Crystal  System  Theory  Remark  Result
CCCC(CF2)O* → CCCC(CF)O* + F* on the Al-terminated θ-CuAl2(001) surface  -  RPBE//rev-vdW-DF2  -  reaction barrier measured from the adsorbed reactant 0.55 eV
CH2CNH(a) → CHCNH(a) + H(a) on the Rh(111) facet  -  optB88-vdW//rev-vdW-DF2  the same calculation in rev-vdW-DF2 missed its lab check  reaction barrier measured from the adsorbed reactant 0.79 eV; saddle-point energy with respect to the gaseous reactant -1.48 eV
*MoOCl4 → *MoCl4 + *O on CH3*-precovered Mo(110), 7.1 CH3* nm⁻²  cell cross-section 1.12 nm^2  rev-vdW-DF2  this method missed its lab check on clean surfaces' barriers; the layer rearranges into a higher form than its reference, and a lower one may exist; the barrier may be too high, as the path starts above the reactants' lowest state  reaction barrier measured from the adsorbed reactant 0.82 eV
CH3CHCH2(a) → CH3CHCH(a) + H(a) on the Ni(111) facet  -  optB88-vdW//rev-vdW-DF2  the same calculation in rev-vdW-DF2 missed its lab check  reaction barrier measured from the adsorbed reactant 0.61 eV; saddle-point energy with respect to the gaseous reactant -0.43 eV
N atom transfer from adsorbed CH3N to the Al-terminated Al3Ti(110) surface, leaving CH3*  -  rev-vdW-DF2  this method missed its lab check  reaction barrier measured from the adsorbed reactant 1.82 eV
the reaction CH3C(CH2)N* → CH3CN* + CH2* on Ni/Si-terminated NiSi(111)  -  optB88-vdW//rev-vdW-DF2  the same calculation in rev-vdW-DF2 missed its lab check; the surface itself rearranges  reaction barrier measured from the adsorbed reactant 1.60 eV
*SiH3N(CH3)2 → *N(CH3)2 + *SiH3 on the Si-terminated (111) facet of CoSi2  -  rev-vdW-DF2  this method missed its lab check; the surface itself rearranges; only an estimate, as no saddle converged  reaction barrier measured from the adsorbed reactant 0.70 eV; saddle-point energy with respect to the gaseous reactant -0.30 eV
cyclo[CH2CH2CH2CHCH]* ⟶ cyclo[CH2CH2CHCHCH]* + H* on NiSi2(111) with Si termination  -  RPBE//rev-vdW-DF2  -  reaction barrier measured from the adsorbed reactant 1.06 eV; saddle-point energy with respect to the gaseous reactant 0.78 eV
splitting of adsorbed MoI2 into adsorbed MoI and one iodine adatom on the silicon-terminated (10-11) plane of hexagonal MoSi2  -  rev-vdW-DF2  this method missed its lab check; the surface itself rearranges  reaction barrier measured from the adsorbed reactant 0.24 eV
CHNH* → CNH* + H* on Ru/Si-terminated RuSi(110) with the CsCl structure  -  RPBE//rev-vdW-DF2  -  reaction barrier measured from the adsorbed reactant 0.99 eV
breakdown of CCHCHCC already adsorbed on ruthenium (0001) into CCHCHC* and adsorbed C  -  rev-vdW-DF2  this method missed its lab check  reaction barrier measured from the adsorbed reactant 1.10 eV
the reaction Pt(MeCp)(CH3)3* → Pt(CH3)3* + (MeCp)* on Pt(111)  -  RPBE//rev-vdW-DF2  the reactant is unbound in this method, so this means little  reaction barrier measured from the adsorbed reactant 0.64 eV
CH2N(CH2)NH2* fragmentation step giving CH2NCH2* + NH2* on an Cu(111) slab  -  RPBE//rev-vdW-DF2  -  reaction barrier measured from the adsorbed reactant 0.78 eV
elementary step CH3OH* → CH3* + OH* on Si-terminated IrSi(011) (b < a < c setting)  -  optB88-vdW//rev-vdW-DF2  the same calculation in rev-vdW-DF2 missed its lab check  reaction barrier measured from the adsorbed reactant 1.03 eV; saddle-point energy with respect to the gaseous reactant 0.07 eV
reaction Co(acac)3* → Co(acac)2* + acac* on Al/Co-terminated CoAl(110)  acac: acetylacetonate  optB88-vdW//rev-vdW-DF2  the same calculation in rev-vdW-DF2 missed its lab check; DFT didn't follow the whole path  reaction barrier measured from the adsorbed reactant 0.32 eV; saddle-point energy with respect to the gaseous reactant -1.89 eV
surface decomposition of CHNH2* to CNH2* + H* on the Si termination of tetragonal-phase WSi2(112)  -  r²SCAN+rVV10//rev-vdW-DF2  the same calculation in rev-vdW-DF2 missed its lab check; the surface itself rearranges  reaction barrier measured from the adsorbed reactant 1.06 eV
the reaction AlH(CH3)Cl* → AlHCl* + CH3* on Al/Ir-terminated IrAl(110)  -  r²SCAN+rVV10//rev-vdW-DF2  the same calculation in rev-vdW-DF2 missed its lab check; a bond is so stretched that an adsorbate may be little more than its pieces  reaction barrier measured from the adsorbed reactant 0.73 eV
splitting of cyclo[CH2CH2CH2CHCH2CH2CHCH] into cycloocta-1,5-diene and atomic hydrogen on iridium (211) (all species adsorbed)  cod: 1,5-cyclooctadiene  r²SCAN+rVV10//rev-vdW-DF2  the same calculation in rev-vdW-DF2 missed its lab check  reaction barrier measured from the adsorbed reactant 0.18 eV
the reaction SiH3SiHSiH3* → SiH3SiH* + SiH3* on Si-terminated ZrSi2(021) (axes c < a < b)  -  rev-vdW-DF2  this method missed its lab check; an earlier saddle may be higher  reaction barrier measured from the adsorbed reactant 0.44 eV
dissociation of adsorbed CH3C(CH2)CH3 into adsorbed CH3C(CH2)CH2 and H on the Al/Rh-terminated RhAl(110) surface  -  rev-vdW-DF2  this method missed its lab check  reaction barrier measured from the adsorbed reactant 0.72 eV; saddle-point energy with respect to the gaseous reactant -0.20 eV
the reaction CH2NH2* → CH2* + NH2* on Si-terminated Mo3Si(110)  -  RPBE//rev-vdW-DF2  -  reaction barrier measured from the adsorbed reactant 1.21 eV
reaction Al(C2H5)* → Al* + C2H5* on Al/Sc-terminated Al3Sc(111) precovered with 13.8 Al per nm²  cell cross-section 1.16 nm^2  RPBE//rev-vdW-DF2  the saddle has no imaginary mode on a rigid slab  reaction barrier measured from the adsorbed reactant 0.92 eV; reverse Ea relative to isolated adsorbed products 0.34 eV; ΔETS relative to the clean surface (gas-phase reference for both) -0.16 eV
the reaction AlH(N(CH3)2)2* → AlH(N(CH3)2)* + N(CH3)2* on Al/Ni-terminated NiAl(110)  -  optB88-vdW//rev-vdW-DF2  the same calculation in rev-vdW-DF2 missed its lab check  reaction barrier measured from the adsorbed reactant 1.20 eV; saddle-point energy with respect to the gaseous reactant -1.45 eV
the reaction Ru(CH3CH(CH2)CH3)F4* → Ru(CH3C(CH2)CH3)F4* + H* on Al-terminated RuAl(100)  -  RPBE//rev-vdW-DF2  -  reaction barrier measured from the adsorbed reactant 2.41 eV
reaction Ti(CH3CH(CH2)CH3)(N(CH3)2)2Cl* → Ti(CH3C(CH2)CH3)(N(CH3)2)2Cl* + H* on Al-terminated γ-TiAl(110)  -  r²SCAN+rVV10//rev-vdW-DF2  the same calculation in rev-vdW-DF2 missed its lab check; the slab's lower magnetic state isn't used; further bonds break past the saddle  reaction barrier measured from the adsorbed reactant 1.33 eV
surface reaction Mo(NH2)Br(ads) → Mo(NH)Br(ads) + H(ads) on the Mo/N-terminated (001) plane of β-Mo2N  -  optB88-vdW//rev-vdW-DF2  the same calculation in rev-vdW-DF2 missed its lab check; the program warned about an electronic state  reaction barrier measured from the adsorbed reactant 1.26 eV
the reaction SiBr2I2* → SiBrI2* + Br* on Si-terminated TaSi2(10-12)  -  optB88-vdW//rev-vdW-DF2  the same calculation in rev-vdW-DF2 missed its lab check; the path may rise further; only an estimate, as no saddle converged; further bonds break past the saddle  reaction barrier measured from the adsorbed reactant 0.22 eV; saddle-point energy with respect to the gaseous reactant -0.51 eV
the reaction SiH3Br* → SiH2Br* + H* on Si-terminated C54-TiSi2(111)  -  rev-vdW-DF2  this method missed its lab check; a pose with a barely broken bond is lower; the saddle is mainly another motion than the bond's breaking  reaction barrier measured from the adsorbed reactant 0.03 eV
dissociation of adsorbed NO into adsorbed N and O on Si-terminated NbSi2(10-12)  -  r²SCAN+rVV10//rev-vdW-DF2  the same calculation in rev-vdW-DF2 missed its lab check; the surface itself rearranges  reaction barrier measured from the adsorbed reactant 0.42 eV
CH2CO* fragmentation step giving CH2* + CO* on an W(110) slab  -  RPBE//rev-vdW-DF2  -  reaction barrier measured from the adsorbed reactant 0.67 eV; saddle-point energy with respect to the gaseous reactant -1.34 eV
H atom transfer from adsorbed CHC to the Al-terminated Al3Ta(110) surface, leaving C2*  -  RPBE//rev-vdW-DF2  -  reaction barrier measured from the adsorbed reactant 1.05 eV